Crystal  Symmetry  Theory  Total magnetic moment per atom [μB/atom]
trigonal Rh$_2$GaGe$_2$  P$\bar{3}$m1  DFT-r2SCAN  0.00